We ran transition-state theory on r2SCAN+rVV10 on the reaction Ru(tmm)(CO)3 → Ru(tmm)(CO)2* + CO (Ru(tmm)(CO)3 = tricarbonyl(trimethylenemethane)ruthenium) on 2×1 reconstruction of Si(100) with one NH2 and one H coadsorbed on each dimer and NH2 at the same end of every dimer in a row (1.18 nm² cell, gas at 10 Pa) (remark: this method missed its lab check on sticking probabilities) and found that its Arrhenius activation energy referenced to the adsorbed state at 250 °C is 1.69 eV, its log10 of the prefactor of the reaction from the adsorbed state in s⁻¹ at 250 °C is 13.1, its log10(k/s⁻¹) from the adsorbed state at 250 °C is -3.1, its log10 of the reverse rate constant in s⁻¹ at 250 °C is 4.6 and its decadic logarithm of the reaction probability per incident molecule at 250 °C is -16.4.

We ran transition-state theory on rev-vdW-DF2//r2SCAN+rVV10 on the reaction F* + Hf(NEtMe)4 → NEtMe* + HfF(NEtMe)3 (Hf(NEtMe)4 = tetrakis(ethylmethylamido)hafnium) on F/TiN(111) (1 ML, adsorbed at the next-layer N sites) (0.93 nm² cell, gas at 10 Pa) (remark: this method missed its lab check on sticking probabilities; a higher saddle may lie on the way; a structure isn't fully relaxed; crowded by its periodic images) and found that its Arrhenius activation energy referenced to the adsorbed state at 250 °C is 2.18 eV, its log10(k/s⁻¹) from the adsorbed state at 250 °C is -11.2, its log10 of the reverse rate constant in s⁻¹ at 250 °C is -2.6 and its decadic logarithm of the reaction probability per incident molecule at 250 °C is -23.5.

When the reaction MoH2(C5H5)* + H2 → MoH3(C5H5)* + H* (with that H on an atom that held the fragment) on amorphous Al2O3 with 7.2 OH per nm², carrying the product of O-H* + MoCp2H2 → O-MoH2(C5H5)* + CpH (1.11 nm² cell, gas at 10 Pa) is calculated with transition-state theory on HSE06-D3(BJ)//r2SCAN+rVV10 (remark: not checked against measurements; one patch of a glass that a learned potential made; the slab has a lower form), the Arrhenius activation energy referenced to the adsorbed state at 250 °C is 1.03 eV, the log10(k/s⁻¹) from the adsorbed state at 250 °C is 0.3, the log10 of the reverse rate constant in s⁻¹ at 250 °C is 8.7 and the lg(rf / s⁻¹) per site, reverse reaction excluded, T = 250 °C is -6.9.

When the reaction O-H* + Ru(EtCp)2 → O-Ru(EtCp)* + EtCpH (Ru(EtCp)2 = bis(ethylcyclopentadienyl)ruthenium) at a full inhibitor layer of (dimethylamino)dimethyl(octyl)silane (bound by SiMe2(nOct)(NMe2) + H* → SiC10H23* + C2H7N; 2.8 per nm²), less one molecule per cell, on amorphous SiO2 surface with an OH density of 4.1 nm⁻² (1.45 nm² cell, gas at 10 Pa) is calculated with transition-state theory on rev-vdW-DF2//r2SCAN+rVV10 (remark: not checked against measurements; an unconfirmed saddle; one patch of a glass that a learned potential made; the reference layer relaxed to a lower form; the slab has a lower form; with estimated vibrations), the Arrhenius activation energy referenced to the adsorbed state at 250 °C is 2.12 eV, the log10(k/s⁻¹) from the adsorbed state at 250 °C is -9.4, the log10 of the reverse rate constant in s⁻¹ at 250 °C is 10.0 and the decadic logarithm of the reaction probability per incident molecule at 250 °C is -20.8.

We ran transition-state theory on optB88-vdW//r2SCAN+rVV10 on the reaction O-H* + SiH3Cl → O-SiH3* + HCl on amorphous HfO2 surface with an OH density of 6.7 nm⁻² (1.19 nm² cell, gas at 10 Pa) (remark: r2SCAN+rVV10 missed its lab check on sticking probabilities; a lower path may exist; one patch of a glass that a learned potential made; other bonds change too) and found that its Arrhenius activation energy referenced to the adsorbed state at 250 °C is 0.86 eV, its log10(k/s⁻¹) from the adsorbed state at 250 °C is 4.9, its log10 of the reverse rate constant in s⁻¹ at 250 °C is 3.8 and its decadic logarithm of the reaction probability per incident molecule at 250 °C is -7.6.

We ran transition-state theory on rev-vdW-DF2//r2SCAN+rVV10 on the reaction HfCp2Me2 → HfC11H13* + CH3* (HfCp2Me2 = bis(cyclopentadienyl)dimethylhafnium) at a full inhibitor layer of pyridine (bound by pyridine → C5H4N* + ½ H2; 4.7 per nm²) on bare Cu(111) surface (1.48 nm² cell, gas at 10 Pa) (remark: not checked against measurements; a structure isn't fully relaxed; a surface atom is drawn up, over an unknown barrier; from a constrained structure, not a true saddle; the inhibitors move aside, over an unknown barrier; with estimated vibrations) and found that its Arrhenius activation energy referenced to the adsorbed state at 250 °C is 4.91 eV, its log10(k/s⁻¹) from the adsorbed state at 250 °C is -35.3 and its decadic logarithm of the reaction probability per incident molecule at 250 °C is -49.0.

When the reaction Ni(dmap)2 → C10H23N2NiO2* + H* (by C-H scission; Ni(dmap)2 = bis(1-dimethylamino-2-propoxo)nickel) on bare Ru(0001) surface (1.57 nm² cell, gas at 10 Pa) is calculated with transition-state theory on optB88-vdW//r2SCAN+rVV10 (remark: r2SCAN+rVV10 missed its lab check on sticking probabilities; the adsorbed molecule has a nearly broken bond; with estimated vibrations), the Arrhenius activation energy referenced to the adsorbed state at 250 °C is 0.44 eV and the log10(k/s⁻¹) from the adsorbed state at 250 °C is 8.8.

We ran transition-state theory on rev-vdW-DF2//r2SCAN+rVV10 on the reaction ZnEt2 → ZnEt* + Et* (ZnEt2 = diethylzinc) at a full inhibitor layer of butanethiol (bound by BuSH → C4H9S* + ½ H2; 5.9 per nm²) on bare Mo(110) surface (1.54 nm² cell, gas at 10 Pa) (remark: not checked against measurements; from a constrained structure, not a true saddle; the inhibitors move aside, over an unknown barrier; the top may be a constrained point on the way into the layer; with estimated vibrations) and found that its Arrhenius activation energy referenced to the adsorbed state at 250 °C is 1.90 eV, its log10(k/s⁻¹) from the adsorbed state at 250 °C is -6.0, its log10 of the reverse rate constant in s⁻¹ at 250 °C is 3.4 and its lg(rf / s⁻¹) per site, reverse reaction excluded, T = 250 °C is -16.4.